Computed values

W4CoAl7 in Imm2 (on the lattice of Ti4CoAl7) was studied in LDA, where its theoretical band gap equals 0.00 eV.
Within r2SCAN+D3(BJ), ordered W₀.₅Mo₀.₅SSe in P3m1 is found to have a lattice constant a of 3.233 Å, a lattice constant c of 12.67 Å, a density of 7.262 g/cm³ and a mean distance to the nearest neighbour of 2.447 Å.